The (110) surface of half-Heusler LiCdAs (space group F-43m) (8.9 Å film) was studied in PBEsol, where its ionisation energy equals 4.26 eV.

Within PBEsol, the (11-20) surface of Ga4PAs3 (space group R3m) (4.0 Å film) is found to have an ionisation energy of 5.27 eV.

Within AM05, GaAl4P4As(11-20) (space group R3m) (5.8 Å film) is found to have an ionisation energy of 5.27 eV.

The (10-10) surface of wurtzite AlN (space group P63mc) (10.8 Å film) was studied in PBEsol, where its ionisation energy equals 5.73 eV. When AlN (P63mc) is measured, the ionisation energy is 9.5 eV (air-exposed epitaxial film, unchanged after sputter and anneal, synchrotron ARUPS).